Computed values

Crystal  Space group  Method  Maximum-to-minimum directional resistivity ratio  Phonon contribution to the resistivity at T = 300 K along the best-conducting axis [micro-ohm cm]  300 K nanowire resistivity for a square cross section 8 nm on a side [micro-ohm cm]  Drude transport lifetime τtr at T = 300 K [fs]  PBEsol plasma energy [eV]  Phonon-limited electrical resistivity at 77 K from the Ziman formula [micro-ohm cm]
MgHfH4  P4/mmm  PBEsol  1.97  11.82  21.5  15.8  4.19  2.90